First-principles data

At the one-shot HSE06 on r²SCAN+rVV10 orbitals and geometries level, a free-standing (111) slab of polar orthorhombic (Pca21) Hf0.5Zr0.5O2 with 8 cation layers (polar axis c, Hf and Zr in alternate planes, with 4 × (O replaced by 2 F) on each face per 45 Å² cell) (remark: not checked against measurements; includes the effect of the field from its faces' net charge) shows an area-normalized excess energy ΔE/2A (average of both faces, relative to the crystal and free HF and H2O at 0 K) of -0.839 J/m2 and an energy with respect to the bulk monoclinic (P21/c) phase and isolated HF and H2O molecules at 0 K of -82.5 meV per cation.